Computed values

Calculations on trigonal Zn4Se3Te (space group P3m1) with TASK yield a hole mass (harmonic mean over directions) of 0.355 m_e. Calculations on tetragonal Mg2Hg2Se3Te (space group P-4m2) with MS1 yield a hole mass (harmonic mean over directions) of 0.198 m_e. Calculations on Rb3TaTe2Po2 (space group Fmm2) with r²SCAN yield a hole mass (harmonic mean over directions) of 0.795 m_e and a highest zone-centre vibration of the computed cell of 216.1 cm⁻¹. With r2SCAN+rVV10, we obtain for rhombohedral TlHgAs3O6 (space group R3) a hole mass (harmonic mean over directions) of 1.366 m_e. With r²SCAN, we obtain for trigonal sodium silver platinum hydride NaAgPtH6 (space group P312) a hole mass (harmonic mean over directions) of 0.598 m_e. Calculations on BeHgMg2Te4 (space group R3m) with r²SCAN yield a hole mass (harmonic mean over directions) of 0.281 m_e. Calculations on tetragonal Cd4SSe2Te (space group P-4m2) with r²SCAN yield a hole mass (harmonic mean over directions) of 0.255 m_e, a shear modulus (Hill average) of 15.21 GPa, a Young's modulus (Hill average) of 41.49 GPa, an elastic constant C11 of 77.80 GPa and an elastic constant C12 of 32.13 GPa. With r²SCAN, we obtain for monoclinic barium strontium magnesium oxide BaSr2Mg2O5 (space group C2/m) a hole mass (harmonic mean over directions) of 1.002 m_e.